{"compound": "Sn_Si at the (211) twin boundary in C11b WSi2", "system": "most favorable segregation site, 1 solute per 0.85 nm²", "method": "r2SCAN", "shortest Sn-Si distance from the solute [Å]": 2.63, "shortest Sn-W distance from the solute [Å]": 2.76, "Bader charge of the Sn solute [e]": 0.33, "Voronoi volume of the Sn solute [Å³]": 16.4}